compound & case & method & remark & result \\
\hline
surface reaction CH$_3$CH(CH$_3$)OH* → CH$_3$C(CH$_3$)OH* + H* over Ir(111) in the presence of 3.1 adsorbed acac groups per nm² & 1.61 nm² cell, acac: acetylacetonate & harmonic transition-state theory on optB88-vdW//rev-vdW-DF2 & the same calculation in rev-vdW-DF2 missed its lab check on clean surfaces' barriers; the layer has a lower arrangement that the search missed; the layer rearranges into a higher form than its reference, and a lower one may exist; the search may have missed a lower arrangement of the layer; a lower path, on which other bonds change too, may exist; the barrier may be too low, as DFT didn't follow the whole path; may be too fast, as any rise to the separated fragments isn't counted & log10(k$_1$/s⁻¹), forward step, T = 200 °C -5.8; log10(k$_1$/s⁻¹), forward step, T = 300 °C -2.5; log10(k$_1$/s⁻¹), forward step, T = 400 °C -0.2; log10 of the reactive uptake coefficient at 300 °C, excluding site blocking by the layer -16.3 \\
breakdown of CHCCHCH(O)CC already adsorbed on rhodium (100) into CHCCHCHO* and C2* & - & harmonic transition-state theory on r2SCAN+rVV10//rev-vdW-DF2 & the same calculation in rev-vdW-DF2 missed its lab check on barriers; the saddle has no imaginary mode on a rigid slab & log10(k$_1$/s⁻¹), forward step, T = 200 °C 3.5; log10(k$_1$/s⁻¹), forward step, T = 300 °C 5.3; log10(k$_1$/s⁻¹), forward step, T = 400 °C 6.6; log10 of the reverse rate coefficient in s⁻¹ per surface site at 300 °C, for unit coverages of the reacting species 3.7 \\
bond-breaking step Si$_2$H$_6$* → SiH$_3$SiH$_2$* + H* on chlorine-precovered ruthenium (0001), 5.9 Cl nm⁻² & 1.02 nm² cell & harmonic transition-state theory on optB88-vdW//rev-vdW-DF2 & the same calculation in rev-vdW-DF2 missed its lab check on clean surfaces' barriers; an adsorbate has partly split; it may split as it lands & log10(k$_1$/s⁻¹), forward step, T = 200 °C 13.0; log10(k$_1$/s⁻¹), forward step, T = 300 °C 13.1; log10(k$_1$/s⁻¹), forward step, T = 400 °C 13.1 \\
the reaction Al(N(CH3)2)Cl2* → Al(N(CH3)2)Cl* + Cl* on Al/Ru-terminated RuAl(110) & - & harmonic transition-state theory on optB88-vdW//rev-vdW-DF2 & the same calculation in rev-vdW-DF2 missed its lab check on barriers & log10(k$_1$/s⁻¹), forward step, T = 200 °C 10.6; log10(k$_1$/s⁻¹), forward step, T = 300 °C 11.0; log10(k$_1$/s⁻¹), forward step, T = 400 °C 11.3; log10 of the reverse rate coefficient in s⁻¹ per surface site at 300 °C, for unit coverages of the reacting species 12.3; log10 of the probability of reaction per surface impingement from the gas at 300 °C 0.0 \\